Within r²SCAN+rVV10, a freestanding (001)-oriented antipolar Pbca ZrO2 thin film with a thickness of 5 cation layers (bare slab, Miller indices for a 10.1 × 5.3 × 5.1 Å cell) (remark: not checked against measurements) is found to have an effective coordination number in cation layer 1 (counted from the surface, mean of both faces) of 5.0, an effective coordination number in cation layer 2 (counted from the surface, mean of both faces) of 6.7 and an effective coordination number in cation layer 3 (counted from the surface, mean of both faces) of 6.8.

a free-standing (011) slab of polar orthorhombic (Pca21) HfO2 with 8 cation layers (polar axis along c, 3 HCl adsorbed on each surface per 37 Å² cell) was studied in r²SCAN+rVV10 (remark: not checked against measurements; it may have no barrier to the lower form; only metastable), where its effective coordination number in cation layer 1 (counted from the polarization's positive face) equals 6.6, its effective coordination number in cation layer 2 (counted from the polarization's positive face) equals 6.9, its effective coordination number in cation layer 3 (counted from the polarization's positive face) equals 6.5, its effective coordination number in cation layer 4 (counted from the polarization's positive face) equals 6.5, its effective coordination number in cation layer 5 (counted from the polarization's positive face) equals 6.5 and its effective coordination number in cation layer 6 (counted from the polarization's positive face) equals 6.4.

a free-standing fluorite (Fm-3m) CeO2(110) slab with 8 cation layers (nothing adsorbed on either face) was studied in r²SCAN+rVV10 (remark: not checked against measurements), where its effective coordination number in cation layer 1 (counted from the surface, mean of both faces) equals 5.9, its effective coordination number in cation layer 2 (counted from the surface, mean of both faces) equals 7.9, its effective coordination number in cation layer 3 (counted from the surface, mean of both faces) equals 8.0 and its effective coordination number in cation layer 4 (counted from the surface, mean of both faces) equals 8.0.

an m-Hf0.5Zr0.5O2 (111) slab in vacuum (P21/c, 5 cation layers) (Hf planes alternating with Zr planes, each surface with 1 excess O bound as peroxo species per 49 Å² cell) was studied in r²SCAN+rVV10 (remark: not checked against measurements), where its effective coordination number in cation layer 1 (counted from the face with the higher vacuum level) equals 6.0, its effective coordination number in cation layer 2 (counted from the face with the higher vacuum level) equals 6.7, its effective coordination number in cation layer 3 (counted from the face with the higher vacuum level) equals 6.7, its effective coordination number in cation layer 4 (counted from the face with the higher vacuum level) equals 6.7 and its effective coordination number in cation layer 5 (counted from the face with the higher vacuum level) equals 6.0.